Simulation summary

[HSE06] SiO2 on (001) silicon (model 2), Si atom (bonded to 2 O at 1.61 to 1.63 Å and 2 Si at 2.32 to 2.35 Å; 2.3 Å from the defect's centre; 1.3 Å into the Si from the interface) at a regular Si-Si bond with added H (charge 0; spin moment 1 μB; 1.8 Å into the Si from the interface) in a stack (remark: one small model of the interface; atoms move off their sites; the passivant doesn't stay bonded at the defect; the named bond stays whole, and another breaks): intrinsic-atomic-orbital (IAO) charge of Si (ground state) = 1.08 e